Calculated properties

Within r2SCAN+SOC, ordered Hg0.5Zn0.5S [Pmn2_1, No. 31] is found to have a formation energy of -0.61 eV per atom.
ordered ZnGa0.5Al0.5 [C2/m, No. 12] was studied in LDA, where its formation energy equals 0.05 eV per atom.
Ni3Si [I4/mmm] was studied in r2SCAN, where its formation energy equals -0.39 eV per atom. Experiment gives Ni3Si (Pm-3m) a formation enthalpy of -149 kJ/mol (298 K).
Within r2SCAN, ZrRu4Zn2Ge [P4/mmm, No. 123] is found to have a formation energy of -0.29 eV per atom.
Ag3Si [Cmmm, No. 65] was studied in HSE06 (remark: doubtful: it includes the strain energy of another functional's geometry), where its formation energy equals 0.23 eV per atom.
Within r2SCAN+D4, BeZnTe2 [Pmn2_1, No. 31] (remark: doubtful: it includes the strain energy of another functional's geometry) is found to have a formation energy of -0.50 eV per atom.
Within PBEsol, ZrVAg [P4/nmm, No. 129] is found to have a formation energy of -0.02 eV per atom.
ordered In0.5Al0.5Pb [P4/mmm, No. 123] was studied in HSE06 (remark: doubtful: it relaxed to a cell whose proportions differ from the given one's by over 8%), where its formation energy equals 0.12 eV per atom.
TaCu3 [P6_3/mmc, No. 194] was studied in HSE06 (remark: doubtful: it includes the strain energy of another functional's geometry), where its formation energy equals 0.26 eV per atom.
Within PET-MAD-S 1.6 (machine-learned potential), Cs2TeF4Cl2 [I4/mmm, No. 139] is found to have a formation energy of -2.26 eV per atom.
Within SCAN, Ti3Ge4Si2 [C222, No. 21] (remark: doubtful: it includes the strain energy of another functional's geometry) is found to have a formation energy of -0.47 eV per atom.
Ta3MoGe2C2 [P3m1, No. 156] was studied in MACE-MPA-0 (machine-learned potential), where its formation energy equals -0.41 eV per atom.